First-principles data

amorphous SiO$_{2}$ with 4.1 OH per 100 Å² of surface, tetrakis(dimethylamido)zirconium adsorbed on a full inhibitor layer of acetic acid (bound by AcOH + OH* → C2H3O2* + H2O; 3.4 per nm²), 1.45 nm² supercell by optB88-vdW//r2SCAN+rVV10 (remark: not checked against measurements; one patch of a glass that a learned potential made; the slab has a lower form) => molecular adsorption energy (negative if bound) -1.29 eV
W(110) (clean surface), isopropoxodimethylaluminium adsorbed on a full inhibitor layer of acetic acid (bound by AcOH → C2H3O2* + ½ H2; 7.4 per nm²), less one molecule per cell,, 1.48 nm² supercell by optB88-vdW//r2SCAN+rVV10 (remark: not checked against measurements; a better pose may have been missed; the adsorbed precursor has a lower state, perhaps behind a barrier) => molecular adsorption energy (negative if bound) -0.57 eV
Ru(0001) (clean surface), (cyclopentadienyl)trimethoxohafnium adsorbed on a full inhibitor layer of acetic acid (bound by AcOH → C2H3O2* + ½ H2; 7.6 per nm²), less one molecule per cell,, 1.57 nm² supercell by optB88-vdW//r2SCAN+rVV10 (remark: not checked against measurements) => molecular adsorption energy (negative if bound) -0.96 eV
hydroxylated ($\bar{1}$11) surface of monoclinic ZrO$_{2}$, with 4.5 bridging OH groups per nm², MoCl5 adsorbed on a full inhibitor layer of (dimethylamino)trimethylsilane (bound by SiMe3(NMe2) + H* → SiC3H9* + C2H7N; 3.0 per nm²), 1.33 nm² supercell by rev-vdW-DF2//r2SCAN+rVV10 (remark: not checked against measurements) => molecular adsorption energy (negative if bound) -0.38 eV
amorphous Al$_{2}$O$_{3}$ with 7.2 OH per 100 Å² of surface, MoCl5 adsorbed on a full inhibitor layer of butanoic acid (bound by nPrCOOH + OH* → C4H7O2* + H2O; 4.5 per nm²), 1.11 nm² supercell by optB88-vdW//r2SCAN+rVV10 (remark: not checked against measurements; one patch of a glass that a learned potential made; the slab has a lower form) => molecular adsorption energy (negative if bound) -0.75 eV
(0001) surface of β-Si$_{3}$N$_{4}$ with 6.0 OH and 6.0 NH groups per square nanometre, bis(ethylcyclopentadienyl)ruthenium adsorbed on a full inhibitor layer of bis(dimethylamino)dimethylsilane (bound by SiMe2(NMe2)2 + H* → SiC4H12N* + C2H7N; 2.0 per nm²), less one molecule per cell,, 1.50 nm² supercell by HSE06-D3(BJ)//r2SCAN+rVV10 (remark: not checked against measurements; the slab has a lower form) => molecular adsorption energy (negative if bound) -1.22 eV
amorphous HfO$_{2}$ with 6.7 OH per 100 Å² of surface, tetrakis(tert-butoxo)hafnium adsorbed on a full inhibitor layer of trimethoxy(propyl)silane (bound by Si(nPr)(OMe)3 + H* → SiC5H13O2* + CH4O; 2.5 per nm²), less one molecule per cell,, 1.19 nm² supercell by rev-vdW-DF2//r2SCAN+rVV10 (remark: not checked against measurements; crowded by its periodic images; one patch of a glass that a learned potential made) => molecular adsorption energy (negative if bound) -1.02 eV
Cu(111) (clean surface), pivalic acid adsorbed, 0.88 nm² supercell by rev-vdW-DF2//r2SCAN+rVV10 (remark: this method missed its lab check on desorption) => molecular adsorption energy (negative if bound) -0.59 eV